Calculated properties

PBEsol run on KNa2SbCl6 in R3, neutral V(Cl) (4-fold site), 30 atoms/cell finished: total spin magnetic moment of the cell = 1 μB, largest on-site spin moment = 0.368 μB
r2SCAN+D4+SOC run on InGa3Se3S in Pm, two-dimensional (2D) nanosheet, number of layers: 1 (remark: doubtful) finished: hole effective mass (harmonic mean over directions) = 4.467 m_0
HSE06 run on B1 yttrium(III) phosphide, Te(P), 1/16 substitution finished: density of states within about 0.4 eV of the Fermi energy = 0.097 states/eV per atom
mBEEF run on CuInGa4O8 in F-43m, neutral V(Ga), relative to the pure elements, supercell of 28 atoms (remark: doubtful: it includes the strain energy of another functional's geometry) finished: ΔE_f = 4.51 eV
r2SCAN run on Y3Ir2AgIn3 in P31m, Pd(Ir), 1/6 substitution finished: density of states within about 0.4 eV of the Fermi energy = 0.564 states/eV per atom
PBE0 run on TiVMo2O10 in P4 (remark: doubtful) finished: calculated max. energy gap near E_F = 3.366 eV
r2SCAN run on Ti2NbSn in P4/mmm, Mo substituting for Ti, 1 in 16 finished: lattice constant a = 4.432 Å, cell parameter along the c axis = 3.627 Å, average distance from the impurity site to the 12 nearest atoms = 2.942 Å, atomic volume change ΔΩ/Ω_0 = -0.263 %
HSE06 run on Ta3NbRu2 in Amm2 finished: Voigt–Reuss–Hill shear modulus = 95.46 GPa, E_Hill = 254.4 GPa, maximum zone-centre phonon frequency ω_max of the modelled cell = 250.2 cm-1, energy relative to the composition-weighted average of Ta2Ru and Nb2Ru in their I4/mmm forms = -2.999 meV/atom, Poisson's ratio (Voigt–Reuss–Hill average) = 0.333, longitudinal sound speed in the polycrystalline material = 5.188 km/s
LDA run on Ga3Al2P2Sb3 in R3m finished: density of states within about 0.4 eV of the Fermi energy = 0.047 states/eV per atom
HSE06 run on Mg2NbRh4In in P4/mmm, Al(In), 1/4 substitution finished: ΔE_sub = -1.02 eV
PET-MAD-S 1.6 (machine-learned potential) run on La2Sb in I4/mmm, (100) facet, slab thickness = 9.1 Å finished: surface formation energy = 0.83 J m⁻²
r2SCAN run on Ta6RhPt5 in Immm, (001) surface, 5.9 Å film finished: workfunction = 4.59 eV
TM run on CaWF6 in Fm-3m, (001) surface, 12.6 Å film finished: calculated band gap = 0.00 eV
rev-vdW-DF2 run on Ca3Pt2Ga9 in C2/m, neutral Ca-on-Pt antisite, 28-atom cell, from the pure elements (remark: doubtful: it includes the strain energy of another functional's geometry) finished: ΔE_f = 1.67 eV
PBEsol run on In3GaAl3P7 in Imm2, neutral In(Al) (site 1 of 3), relative to the pure elements, supercell of 28 atoms finished: ΔE_f = 0.73 eV
PET-OMat-S (machine-learned potential) run on Fe4Co2Pt5Ni5 in Amm2, Ag(Pt) (next to 2 Co, 4 Fe, 2 Ni and 4 Pt), 1/10 substitution finished: ΔE_sub = 1.17 eV
HSE06 run on Ni4ZnO5, thin (001)-oriented layer, ~7 Å thick ({110} of the parent cubic lattice) (remark: not the ground state) finished: largest on-site spin moment = 1.702 μB
HSE06 run on PtNi2Si4 in R-3m, (11-20) facet, slab thickness = 9.2 Å finished: workfunction = 4.98 eV
BEEF-vdW run on VPd3 in Pm-3m finished: calculated band gap = 0.00 eV
MACE-MPA-0 (machine-learned potential) run on Nb4Mn5Al in P4/mmm finished: volume = 14.3 Å³ per atom
r2SCAN run on MnPt4Ni5 in P4/m, (110) surface, 8.4 Å film finished: ⟨d_NN⟩ = 2.544 Å, geometric slab thickness excluding atomic radii = 7.411 Å, shortest interatomic distance = 2.494 Å
PBEsol run on D019 trinickel aluminide finished: total magnetic moment per atom = 0.11 μ_B/atom [expt.: Ni3Al (L12, Pm-3m): saturation moment per atom 0.0575 μB]
OFR2 run on Cr3C2 (trichromium dicarbide) in Cmcm, Sn(Cr) (site 1 of 2), 1/18 substitution finished: density of states within about 0.4 eV of the Fermi energy = 0.769 states/eV per atom
LDA run on Co4Cu in P-6m2 finished: density of states within about 0.4 eV of the Fermi energy = 1.111 states/eV per atom, spin polarisation near the Fermi level = -29.15 %, largest on-site spin moment = 1.544 μB
r2SCAN+rVV10 run on Ta2Mn3Ge in R-3m, neutral V(Ge), relative to the pure elements, supercell of 24 atoms finished: ΔE_f = 3.88 eV
HSE06 run on ZnCdHg2S3Se in Pm finished: energy relative to the composition-weighted average of Cd2Hg2S3Se and Zn2Hg2S3Se in their Pm forms = 2.986 meV/atom
optPBE-vdW run on Zr2Pd2Cu2GaAl in P-4m2, neutral Ga(Al), relative to the pure elements, supercell of 32 atoms (remark: doubtful: it includes the strain energy of another functional's geometry) finished: ΔE_f = 0.31 eV
r2SCAN+rVV10 run on W2SeTe3 in Cm (remark: doubtful) finished: hole effective mass (harmonic mean over directions) = 1.167 m_0
PBEsol run on Ag7Al3 in Pmm2, (110) facet, slab thickness = 4.7 Å (remark: doubtful) finished: density of states within about 0.2 eV of the Fermi energy = 0.317 states/eV per atom
r2SCAN+D3(BJ) run on CaAg2GaS4 in I-42m, O(S), 1/16 substitution (remark: doubtful: it includes the strain energy of another functional's geometry) finished: ΔE_sub = -0.96 eV
PBEsol run on Ba2AuP in Fm-3m, (110) surface, 13.8 Å film finished: surface formation energy = 0.56 J m⁻²
SCAN+rVV10 run on Ba2PdCuN in P4/mmm, Cl(N), 1/6 substitution (remark: doubtful: it includes the strain energy of another functional's geometry) finished: ΔE_sub = -0.68 eV